r²SCAN run on monoclinic MnTh2N3 (space group C2/m) finished: DOS near E_F (about ±0.4 eV) = 0.357 states/eV per atom, largest local magnetic moment (spin contribution) = 2.417 Bohr magnetons